GeMg$_2$O$_6$Si (Cm)
functional: DFT-LDA
ΔE$_{mix}$ vs. C2/m MgSiO$_3$ and C2/m MgGeO$_3$: 14.68 meV atom⁻¹